Simulation summary

* interstitial O near the interface of amorphous La2O3 on amorphous SiO2, 2.7 Å into the amorphous La2O3 from interface 1, bonded to 2 La + 1 O at charge 0, bonded to 3 La + 1 Si at charge -2: TASK (remark: one site in one model; includes a wider rearrangement of the stack; the defect moves or rebonds away from this site; not converged with the cell's size; the same calculation in HSE06 missed its lab check) spacing of the (q/q−1) and (q+1/q) charge transition levels, U_eff = ε(q/q−1) − ε(q+1/q), at q = -1 -0.75 eV
* silicon vacancy close to the Si(001)/Si2N2O interface, 0.9 Å into the Si from interface 2, at a site bonded to 1 N + 1 O + 2 Si: hybrid DFT (HSE06) (remark: one site in one model; includes a wider rearrangement of the stack; the carrier is trapped on other atoms nearby; a broken-symmetry spin state; this method missed its lab check) spacing of the (q/q−1) and (q+1/q) charge transition levels, U_eff = ε(q/q−1) − ε(q+1/q), at q = -1 0.57 eV
* O_i near the a-HfO2/a-InGa3Zn2O8 interface, 0.1 Å inward from interface 2 in amorphous HfO2, bonded to 1 In + 2 O at q = +2 and to 2 Ga + 1 In + 1 Zn at q = -2: DFT (r2SCAN) (remark: one site in one model; the defect moves or rebonds away from this site; its depth differs with its charge; the same calculation in HSE06 missed its lab check) spacing of the (q/q−1) and (q+1/q) charge transition levels, U_eff = ε(q/q−1) − ε(q+1/q), at q = +1 0.52 eV, spacing of the (q/q−1) and (q+1/q) charge transition levels, U_eff = ε(q/q−1) − ε(q+1/q), at q = 0 1.70 eV
* Mg substituting for In near the a-HfO2/a-In3GaZn2O8 interface, 6-coordinated site (all O) in amorphous In3GaZn2O8, 1.1 Å away from interface 2: HISS (remark: one site in one model; involves a charge at which the stack's own anions bond to each other; not converged with the cell's size; the same calculation in HSE06 missed its lab check) spacing of the (q/q−1) and (q+1/q) charge transition levels, U_eff = ε(q/q−1) − ε(q+1/q), at q = 0 -0.71 eV
* O interstitial in amorphous Ga2O3, at a site where it relaxes in charge state 0 to a peroxide ion, with O–Ga bonds of 1.97 and 1.98 Å on one O and 1.94 and 1.95 Å on the other: HSE06 (relaxed in HSE06) (remark: a learned potential made the glass; not checked against measurements, and a related check on crystals missed; one site in one model; includes a lasting rearrangement of the glass) effective correlation energy U -0.77 eV
* O vacancy near the interface of amorphous Al2O3 on single-layer MoS2, 3-coordinated site (all Al) in amorphous Al2O3, 3.8 Å away from interface 2: HSE06+D3(BJ) (remark: one site in one model; a nearby site is lower; a lower state of another sort isn't counted; not converged with the cell's size; a lower structure may be missing; this method missed its lab check) spacing of the (q/q−1) and (q+1/q) charge transition levels, U_eff = ε(q/q−1) − ε(q+1/q), at q = +1 0.38 eV
* H_i near the a-HfO2/a-SiO2 interface, d = 0.1 Å from interface 1 into a-HfO2, bonding: 1 O (q = +1), 1 Si (q = -1): TASK (remark: one site in one model; includes a wider rearrangement of the stack; the H stays a proton, with its electrons on the stack's own atoms; not converged with the cell's size; the same calculation in HSE06 missed its lab check) spacing of the (q/q−1) and (q+1/q) charge transition levels, U_eff = ε(q/q−1) − ε(q+1/q), at q = 0 -3.12 eV
* Ga-vacancy defect near the interface of a pseudomorphically strained Al0.25Ga0.75N epilayer on GaN(0001), GaN side of interface 2, the N-face (000-1) of GaN facing Al0.25Ga0.75N, 4.2 Å in, 4 N neighbours: HISS (remark: one site in one model; the same calculation in HSE06 missed its lab check) spacing of the (q/q−1) and (q+1/q) charge transition levels, U_eff = ε(q/q−1) − ε(q+1/q), at q = -1 0.50 eV, spacing of the (q/q−1) and (q+1/q) charge transition levels, U_eff = ε(q/q−1) − ε(q+1/q), at q = -2 0.43 eV
* interstitial O2 molecule in amorphous In-Ga-Zn oxide (In:Ga:Zn = 2:1:2), next to a void, where at charge 0 it settles as molecular O2 in the triplet state, both O atoms lacking bonds to metal cations: HSE06 (relaxed in HSE06) (remark: a learned potential made the glass; not checked against measurements, and a related check on crystals missed; one site in one model; includes a lasting rearrangement of the glass) effective correlation energy U -0.64 eV
* O_i near the a-ZrO2/a-Al2O3 interface, in amorphous Al2O3, 2.6 Å away from interface 2, relaxed coordination 2 × Al + 1 × O in charge state +2 and 3 × Al in charge state -2: HISS (remark: one site in one model; the defect moves or rebonds away from this site; its depth differs with its charge; the same calculation in HSE06 missed its lab check) spacing of the (q/q−1) and (q+1/q) charge transition levels, U_eff = ε(q/q−1) − ε(q+1/q), at q = 0 1.51 eV
* O vacancy near an interface of the Hf0.5Zr0.5O2/SiO2/Si(001) stack, interface 4 (bottom Si(001) face against a-SiO2), d = 2.6 Å into the SiO2, site bonded to 2 Si atoms: HISS (remark: one site in one model; includes a wider rearrangement of the stack; not converged with the cell's size; the same calculation in HSE06 missed its lab check) spacing of the (q/q−1) and (q+1/q) charge transition levels, U_eff = ε(q/q−1) − ε(q+1/q), at q = +1 -2.18 eV
* Zn substituting for Si near the a-SiO2/a-InGaZnO4 interface, 4-coordinated site (all O) in amorphous SiO2, 2.1 Å away from interface 2: HISS (remark: one site in one model; includes a wider rearrangement of the stack; involves a charge at which the stack's own anions bond to each other; not converged with the cell's size; the same calculation in HSE06 missed its lab check) spacing of the (q/q−1) and (q+1/q) charge transition levels, U_eff = ε(q/q−1) − ε(q+1/q), at q = 0 2.94 eV, spacing of the (q/q−1) and (q+1/q) charge transition levels, U_eff = ε(q/q−1) − ε(q+1/q), at q = -1 -0.18 eV
* H interstitial near the HfO2–Ge(001) interface, 3.8 Å into the amorphous HfO2 from interface 1, the upper (001) face of Ge against HfO2, bonded to 1 O at charge +1, bonded to 3 Hf at charge -1: hybrid DFT (HSE06) (remark: one site in one model; includes a wider rearrangement of the stack; its rebonding leaves an atom further out short of a bond; its depth differs with its charge; this method missed its lab check) spacing of the (q/q−1) and (q+1/q) charge transition levels, U_eff = ε(q/q−1) − ε(q+1/q), at q = 0 -2.14 eV
* N substituting for O near the a-HfO2/a-InGaZn4O7 interface, interface 2, depth 6.5 Å into a-InGaZn4O7, CN(Ga) = 1, CN(In) = 1, CN(Zn) = 2: TASK (remark: one site in one model; includes a wider rearrangement of the stack; not converged with the cell's size; the same calculation in HSE06 missed its lab check) spacing of the (q/q−1) and (q+1/q) charge transition levels, U_eff = ε(q/q−1) − ε(q+1/q), at q = +1 -1.32 eV, spacing of the (q/q−1) and (q+1/q) charge transition levels, U_eff = ε(q/q−1) − ε(q+1/q), at q = 0 0.74 eV
* interstitial H near the interfaces of HfO2 on an interfacial SiO2 layer on Si(110), upper (110) Si/SiO2 face, interface 1, 6.5 Å into Si, bonded to 2 Si (charge +1) or 1 Si (charge -1): hybrid DFT (HSE06) (remark: one site in one model; this method missed its lab check) spacing of the (q/q−1) and (q+1/q) charge transition levels, U_eff = ε(q/q−1) − ε(q+1/q), at q = 0 -0.40 eV
* silicon vacancy close to the Si(111)/Si3N4 interface, Δz = 4.6 Å into Si from interface 1, site with coordination 4 (all Si): HISS (remark: one site in one model; a nearby site is lower; a lower state of another sort isn't counted; the same calculation in HSE06 missed its lab check) spacing of the (q/q−1) and (q+1/q) charge transition levels, U_eff = ε(q/q−1) − ε(q+1/q), at q = +1 0.53 eV, spacing of the (q/q−1) and (q+1/q) charge transition levels, U_eff = ε(q/q−1) − ε(q+1/q), at q = 0 0.65 eV
* Ga-site vacancy close to the Al2O3/In0.5Ga0.5As(110) interface, In0.5Ga0.5As side of interface 2, 9.1 Å in, lower In0.5Ga0.5As (110) face against Al2O3, 4 As first neighbours: hybrid DFT (HSE06) (remark: one site in one model; this method missed its lab check) spacing of the (q/q−1) and (q+1/q) charge transition levels, U_eff = ε(q/q−1) − ε(q+1/q), at q = -2 0.14 eV
* oxygen vacancy near the a-Y2O3/a-SiO2 interface, 2-coordinated site (all Si) in amorphous SiO2, 4.3 Å away from interface 1: hybrid DFT (HSE06) (remark: one site in one model; not converged with the cell's size; this method missed its lab check) spacing of the (q/q−1) and (q+1/q) charge transition levels, U_eff = ε(q/q−1) − ε(q+1/q), at q = +1 -2.20 eV
* near-interface O vacancy in Al2O3/Si(001), depth 1.0 Å in the amorphous Al2O3 from interface 2, the bottom (001) face of Si against Al2O3, site with 2 Al + 1 Si neighbours: TASK (remark: one site in one model; a nearby site is lower; a lower state of another sort isn't counted; a lower structure may be missing; the same calculation in HSE06 missed its lab check) spacing of the (q/q−1) and (q+1/q) charge transition levels, U_eff = ε(q/q−1) − ε(q+1/q), at q = +1 -0.65 eV
* substitutional nitrogen impurity (N_O) in an amorphous oxide of Ga and Zn in the atomic ratio 1:2, oxygen site, original nearest neighbors: Ga 1.85 Å, Zn 2.01 Å, Zn 2.01 Å, Zn 2.10 Å: HSE06 (relaxed in HSE06) (remark: a learned potential made the glass; not checked against measurements, and a related check on crystals missed; one site in one model; may include the glass's own relaxation) effective correlation energy U -0.28 eV
* Ga vacancy near the Si3N4 interface on both polar faces of Al0.25Ga0.75N, 3.2 Å deep in Al0.25Ga0.75N, measured from interface 1 (metal-polar (0001) face of Al0.25Ga0.75N against Si3N4), 4 N neighbours: HISS (remark: one site in one model; the defect moves or rebonds away from this site; includes a wider rearrangement of the stack; the same calculation in HSE06 missed its lab check) spacing of the (q/q−1) and (q+1/q) charge transition levels, U_eff = ε(q/q−1) − ε(q+1/q), at q = +3 0.99 eV
* interstitial H near the Al2O3/Al0.25Ga0.75N(0001) interface, 5.1 Å from interface 1 into the amorphous Al2O3 layer, Ga-polar Al0.25Ga0.75N(0001) in contact with a-Al2O3, +1 charge state bonded to 1 O, -1 charge state bonded to 2 Al: hybrid DFT (HSE06) (remark: one site in one model; the H stays a proton, with its electrons on the stack's own atoms; its depth differs with its charge; this method missed its lab check) spacing of the (q/q−1) and (q+1/q) charge transition levels, U_eff = ε(q/q−1) − ε(q+1/q), at q = 0 -3.45 eV
* silicon vacancy close to the Si(001)/Si4O5N2 interface, Δz = 7.7 Å into Si from interface 1, site with coordination 4 (all Si): DFT (r2SCAN) (remark: one site in one model; a broken-symmetry spin state; the same calculation in HSE06 missed its lab check) spacing of the (q/q−1) and (q+1/q) charge transition levels, U_eff = ε(q/q−1) − ε(q+1/q), at q = -1 0.31 eV
* Si monovacancy in the vicinity of the Si0.75Ge0.25(110)/SiO2 interface with Si0.75Ge0.25 biaxially strained to the Si lattice parameter, in Si0.75Ge0.25, 8.7 Å from interface 1, bonded to 4 Si atoms: TASK (remark: one site in one model; a nearby site is lower; a lower state of another sort isn't counted; not converged with the cell's size; the same calculation in HSE06 missed its lab check) spacing of the (q/q−1) and (q+1/q) charge transition levels, U_eff = ε(q/q−1) − ε(q+1/q), at q = +1 0.17 eV, spacing of the (q/q−1) and (q+1/q) charge transition levels, U_eff = ε(q/q−1) − ε(q+1/q), at q = 0 0.79 eV